Calculated properties

According to HSE06, Fe1 Ga1 Mg1 O4 (space group Imma) has a calculated direct band gap of 3.64 eV.